Simulation summary

formula, symmetry, case, method, remark, result
zinc-blende GaAs, F-43m, "vacancy of As next to interstitial H, net spin 0 μB at charge 0 and 1 μB at charge -1, in a metastable form at charge 0 and -1", HSE06, one charge is never the lowest (negative U), ΔQ (0/-1) 5.48 amu^½ Å; largest shift in atomic position between the relaxed 0 and -1 charge states 0.58 angstrom
oxygen interstitial close to the amorphous ZrO2/amorphous Al2O3 interface, -, "3.2 Å into the amorphous ZrO2 from interface 2, bonded to 2 O at charge +2, bonded to 3 Zr at charge -2", HSE06, one site in one model; its depth differs with its charge; this method missed its lab check; includes rebonding, ΔQ (+2/+1) 11.0 amu^½ Å
hexagonal La2O3, P-3m1, "N on O's site, net spin 2 μB at charge +3 and 1 μB at charge +2", r2SCAN, one charge is never the lowest (negative U), ΔQ (+3/+2) 4.13 amu^½ Å; largest shift in atomic position between the relaxed +3 and +2 charge states 0.40 angstrom
near-interfacial nitrogen vacancy in the Al2SiO5/GaN(0001) system, -, "1.5 Å into the GaN from interface 1, the Ga face, (0001), of GaN against Al2SiO5, at a site bonded to 4 Ga", HSE06, one site in one model; the defect moves or rebonds away from this site; includes a wider rearrangement of the stack; not converged with the cell's size; this method missed its lab check; includes rebonding, ΔQ (+3/+1) 20.4 amu^½ Å
beta-gallium oxide, C2/m, "P-for-O substitution (P_O), on the O site with 3 Ga neighbours at a mean 1.91 Å, net spin 0 μB at charge +3 and 1 μB at charge +2, in a metastable form at charge +3", r2SCAN, it has rearranged away from the named sites; one charge is never the lowest (negative U), ΔQ (+3/+2) 5.36 amu^½ Å; largest shift in atomic position between the relaxed +3 and +2 charge states 0.58 angstrom
cubic diamond (carbon), -, "substitutional Na (Na_C), net spin 0 μB at charge +1 and 1 μB at charge 0, in a metastable form at charge 0", HISS, the spin is unsure; may be a broken-symmetry spin state, ΔQ (+1/0) 1.57 amu^½ Å; largest shift in atomic position between the relaxed +1 and 0 charge states 0.28 angstrom
gallium on the hafnium site near the interface of a-HfO2 on a-In3GaZn2O8, -, "2.0 Å into the amorphous HfO2 from interface 2, at a site bonded to 7 O", HSE06, one site in one model; involves a charge at which the stack's own anions bond to each other; this method missed its lab check; includes rebonding, ΔQ (+1/-1) 15.1 amu^½ Å
α-quartz SiO2, P3221, "C on O's site next to a vacancy of O, net spin 2 μB at charge 0 and 1 μB at charge -1", HISS, the spin is unsure, ΔQ (0/-1) 1.54 amu^½ Å; largest shift in atomic position between the relaxed 0 and -1 charge states 0.10 angstrom
hydrogen interstitial close to the amorphous Al2O3/amorphous SiO2 interface, -, "3.6 Å into the amorphous SiO2 from interface 1, bonded to 1 O at charge +1, bonded to 1 Si at charge -1", HSE06, one site in one model; its depth differs with its charge; this method missed its lab check; includes rebonding, ΔQ (+1/-1) 9.4 amu^½ Å
antiferrodistortive strontium titanate, -, "Zn-for-Ti substitution (Zn_Ti), net spin 1 μB at charge -1 and 0 μB at charge -2", DD-r2SCAN, one charge is never the lowest (negative U); depends on the cell's size; may include a distortion of the host itself, ΔQ (-1/-2) 3.68 amu^½ Å; largest shift in atomic position between the relaxed -1 and -2 charge states 0.26 angstrom
cubic scandium oxide, Ia-3, "N-for-O substitution (N_O), net spin 1 μB at charge +4 and 2 μB at charge +3, in a metastable form at charge +3", HSE06, it has rearranged away from the named sites; one charge is never the lowest (negative U), ΔQ (+4/+3) 2.26 amu^½ Å; largest shift in atomic position between the relaxed +4 and +3 charge states 0.17 angstrom
zinc-blende GeSi, F-43m, "vacancy-H pair (V_Si–H_i), an ordered alloy, net spin 1 μB at charge 0 and 2 μB at charge -1", r2SCAN, the spin is unsure, ΔQ (0/-1) 2.83 amu^½ Å; largest shift in atomic position between the relaxed 0 and -1 charge states 0.18 angstrom
H interstitial near the interface between HfO2 and Ga-terminated GaAs(001), -, "0.1 Å into the GaAs from interface 2, the lower cation-terminated (001) face of GaAs against HfO2, bonded to 1 O at charge +1, bonded to 1 Ga + 1 Hf at charge -1", HSE06, one site in one model; this method missed its lab check; includes rebonding, ΔQ (+1/-1) 13.9 amu^½ Å
3C-SiC, F-43m, "Au on Si's site, net spin 2 μB at charge -1 and 1 μB at charge -2", r2SCAN, the spin is unsure; one charge would lose its carrier to a band, ΔQ (-1/-2) 0.87 amu^½ Å; largest shift in atomic position between the relaxed -1 and -2 charge states 0.05 angstrom
α-alumina, R-3c, "interstitial W (W_i), net spin 0 μB at charge +6 and 1 μB at charge +5, in a metastable form at charge +5", HSE06, the same atoms are lower as another defect; one charge is never the lowest (negative U); an unsure charge correction, ΔQ (+6/+5) 1.09 amu^½ Å; largest shift in atomic position between the relaxed +6 and +5 charge states 0.07 angstrom
rutile titanium dioxide, -, "Os-for-Ti substitution (Os_Ti), net spin 3 μB at charge +1 and 2 μB at charge 0", r2SCAN, depends on the cell's size, ΔQ (+1/0) 1.98 amu^½ Å; largest shift in atomic position between the relaxed +1 and 0 charge states 0.14 angstrom